Simulation summary

AgLi$_2$AsSe$_4$ (space group I$\bar{4}$, tetragonal) by r²SCAN+rVV10 => m$_h$ (∥ ab) 1.3 mₑ, m*$_h$,∥c 1.4 mₑ